Calculated properties

WS₃ (Imma), neutral S-site vacancy (3-fold site), calculated in a cell of 32 atoms / DFT-PBE / mean density of states in a window of roughly ±0.4 eV centred on EF: 0.503 states/eV per atom
LaLuO₃ (P3m1), (11-20) surface plane, 3.8 Å thick / DFT-PBE / ionization potential (IP): 4.57 eV